Computed values

Compound	Space group	Functional	ΔH_f [eV per atom]
WCoNiRu	Pmmm, orthorhombic	r2SCAN	0.02
AgGa(SeO4)2	C2/m, monoclinic	r2SCAN	-0.90
Mg5In	Amm2	r2SCAN	-0.05
Na2NiF5	C2/c, monoclinic	r²SCAN+U	-2.50